Relaxed structures from a DFT study of these cases:
- an As vacancy with added F near the interface of pseudomorphic In0.5Ga0.5As on InP(001)
- an As vacancy near the interface of pseudomorphic In0.5Ga0.5As on InP(001)

They can include metastable forms and reference structures, such as a clean host or a free molecule. Learned potentials proposed many of the starting structures, and made any amorphous part.

A periodic cell (As56FGa24In72P40, charge -1), relaxed in HSE06:
193
Lattice="11.8138 0 0 0 11.8138 0 0 0 35.5036" pbc="T T T"
As 4.376 1.56 0.741
As 10.284 1.562 0.738
As 1.532 4.338 0.744
As 7.438 4.34 0.74
As 4.374 7.469 0.737
As 10.284 7.466 0.738
As 1.531 10.248 0.743
As 7.436 10.247 0.742
In 0.001 0.002 2.192
Ga 2.955 2.947 2.226
Ga 8.862 2.949 2.22
In -0.001 5.904 2.194
In 5.902 5.903 2.187
Ga 2.955 8.856 2.223
Ga 8.862 8.854 2.218
In 5.904 11.811 2.195
As 1.597 1.46 3.674
As 7.504 1.46 3.665
As 4.311 4.44 3.667
As 10.219 4.435 3.666
As 1.602 7.363 3.665
As 7.5 7.364 3.657
As 4.309 10.348 3.671
As 10.217 10.349 3.658
In 0.017 2.969 5.147
In 5.909 2.952 5.134
Ga 8.86 5.904 5.138
In 0 8.856 5.122
In 5.922 8.867 5.132
Ga 8.855 11.802 5.144
Ga 2.946 5.891 5.157
Ga 2.95 11.806 5.161
As 4.322 1.473 6.608
As 10.234 1.461 6.582
As 7.498 4.424 6.609
As 1.573 4.457 6.633
As 4.328 7.38 6.584
As 10.224 7.376 6.567
As 1.585 10.326 6.614
As 7.507 10.333 6.61
In 0 0.006 8.091
Ga 8.853 2.903 8.06
Ga 2.95 2.961 8.065
In 5.885 5.891 8.079
Ga 8.884 8.832 8.099
Ga 2.981 8.851 8.074
In 5.913 11.805 8.082
In 11.76 5.951 8.155
As 1.607 1.478 9.546
As 10.232 4.318 9.516
As 1.657 7.388 9.546
As 7.425 7.415 9.522
As 4.319 10.34 9.548
As 7.478 1.477 9.553
As 4.326 4.399 9.557
As 10.217 10.367 9.553
F 10.383 7.268 9.666
Ga 9.06 6.09 10.829
Ga 8.862 0.015 11.008
In 0.004 2.919 11.034
Ga 2.984 5.91 11.004
In 11.753 8.783 10.976
In 5.884 8.867 11.042
Ga 2.954 11.809 11.019
In 5.951 2.988 11.064
As 7.584 4.519 12.418
As 4.332 1.474 12.482
As 10.224 1.457 12.511
As 1.581 4.451 12.479
As 4.332 7.358 12.514
As 1.567 10.323 12.451
As 7.496 10.349 12.494
As 10.236 7.398 12.605
Ga 2.954 2.959 13.918
Ga 8.834 2.985 13.899
Ga 2.945 8.87 13.913
In 5.909 0.005 13.979
In 0.01 5.894 14.019
In 5.955 5.871 13.953
Ga 8.847 8.875 13.98
In 0.015 11.791 13.968
As 1.597 1.505 15.417
As 7.508 1.516 15.42
As 4.319 4.407 15.414
As 10.21 4.387 15.438
As 1.61 7.418 15.437
As 7.486 7.409 15.447
As 4.308 10.309 15.422
As 10.221 10.325 15.448
Ga 2.954 0.004 16.849
Ga 8.861 0.018 16.862
In 0 2.945 16.923
In 5.904 2.954 16.914
Ga 2.967 5.909 16.854
Ga 8.862 5.908 16.86
In 0.001 8.859 16.927
In 5.894 8.861 16.93
As 1.544 4.524 18.346
As 4.368 1.383 18.351
As 10.275 1.385 18.366
As 7.444 4.524 18.354
As 4.365 7.289 18.366
As 10.276 7.288 18.358
As 1.542 10.435 18.353
As 7.445 10.436 18.351
In 2.954 2.954 19.903
In 8.858 2.958 19.91
In 0.005 5.904 19.949
In 2.95 8.863 19.91
In 8.859 8.864 19.903
In 5.907 0.001 19.95
In 5.91 5.906 19.954
In 0.002 11.811 19.955
P 1.472 1.499 21.409
P 7.377 1.498 21.41
P 4.436 4.408 21.409
P 10.345 4.411 21.41
P 1.469 7.404 21.41
P 7.38 7.407 21.409
P 4.437 10.318 21.409
P 10.343 10.315 21.41
In 2.954 0.001 22.862
In 8.86 0 22.861
In 0 2.953 22.898
In 5.906 2.953 22.899
In 2.954 5.907 22.861
In 8.862 5.909 22.862
In 5.907 8.861 22.898
In 11.812 8.859 22.9
P 4.425 1.469 24.356
P 10.332 1.469 24.354
P 1.482 4.437 24.355
P 7.39 4.438 24.354
P 4.425 7.376 24.355
P 10.332 7.376 24.358
P 1.482 10.344 24.354
P 7.389 10.344 24.355
In 0 -0.001 25.826
In 5.907 -0.001 25.827
In 2.953 2.953 25.827
In 8.86 2.953 25.826
In 0 5.906 25.828
In 5.907 5.906 25.826
In 2.953 8.86 25.826
In 8.86 8.86 25.828
P 1.475 1.475 27.299
P 7.383 1.476 27.299
P 4.432 4.429 27.299
P 10.338 4.429 27.299
P 1.476 7.383 27.299
P 7.382 7.382 27.299
P 4.431 10.336 27.299
P 10.339 10.336 27.299
In 0 2.952 28.773
In 5.907 2.952 28.773
In 2.954 5.905 28.774
In 8.86 5.905 28.774
In 0 8.859 28.773
In 5.907 8.859 28.773
In 2.953 11.812 28.774
In 8.86 11.813 28.774
P 4.425 1.482 30.242
P 10.332 1.482 30.243
P 1.482 4.421 30.243
P 7.389 4.421 30.244
P 4.425 7.389 30.243
P 10.332 7.389 30.242
P 1.482 10.328 30.244
P 7.389 10.328 30.243
In 2.954 2.951 31.739
In 8.86 2.951 31.739
In 0 5.905 31.701
In 5.906 5.904 31.702
In 2.953 8.858 31.739
In 8.861 8.858 31.738
In 0 11.812 31.702
In 5.907 11.812 31.701
P 1.472 1.453 33.189
P 7.378 1.453 33.189
P 4.436 4.449 33.19
P 10.344 4.449 33.188
P 1.471 7.36 33.189
P 7.378 7.36 33.188
P 4.436 10.356 33.189
P 10.343 10.355 33.19
In 0.002 2.952 34.647
In 5.907 2.95 34.648
In 0.001 8.859 34.648
In 5.907 8.858 34.646
In 2.951 5.902 34.695
In 8.86 5.903 34.693
In 2.953 11.81 34.695
In 8.859 11.81 34.695
